First-principles data

- silver at the coincidence-lattice interface of molybdenum (110) with the titanium-terminated (111) face of TiN, minimum-energy site, areal solute density 1/0.98 nm⁻², commensurate 14:13 surface cells, θ = 0.8°, ε(TiN) = 0.2%, -2.7%: r2SCAN meta-GGA (remark: an idealized interface, with no sites tried inside the TiN) minimum Ag-Ti distance from the solute 2.67 Å, minimum Ag-Mo distance from the solute 2.77 Å, minimum Ag-N distance from the solute 3.43 Å, Bader charge of solute Ag -0.87 e, m_Hirshfeld of the Ag solute 0.00 Bohr magnetons, Ag solute Voronoi volume 16.9 Å^3